B20 NiSi (110) [P2_13], thickness t = 9.6 Å
functional: DFT (PBE)
DOS within ~0.2 eV of E_F: 0.433 states/eV per atom